| crystal | symmetry | system | method | V/N [A^3/atom] |
|---|---|---|---|---|
| WGe2 | I4/mmm | +0.75% uniaxial strain along [100] | r2SCAN meta-GGA | 15.1 |
| Sr2Ir2AlSi | P4mm | - | HSE06 hybrid DFT | 23.8 |